## o-hafnium oxide (Pca21), Ta on the Hf site next to La on the Hf site (TaHf–LaHf), charge -1, spin 1/2, about C1 symmetry, nucleus: Hf with 7 O at 2.04 to 2.24 Å, 3.51 Å from the atom with the most spin
r2SCAN on HSE06 geometries results
remark: the electron may be partly the host's own
net spin within the atom's Voronoi cell: 0.004 electrons

## 4H-silicon carbide, Rh on the Si site (RhSi), 4H polytype, charge -2, spin 3/2, on the hexagonal site of Si, about C3v symmetry, nucleus: Si with 4 C at 1.82 to 1.91 Å, 3.09 Å from the atom with the most spin, mean of 3 alike
r2SCAN on HSE06 geometries results
net spin within the atom's Voronoi cell: 0.022 electrons